Simulation summary

Cu3MoS4 (space group P-43m); DFT (r2SCAN); site moments (Cu) 0.04 μB; site moments (Mo) 0.54 μB
Ni5Ru (space group Pmmn); DFT (r2SCAN); site moments (Ru) 1.55 μB
K2Li2USe4 (space group C2/m); r2SCAN+rVV10; site moments (U) 2.00 μB
Sr4MgAu (space group P21/m); DFT (r2SCAN); site moments (Mg) 0.06 μB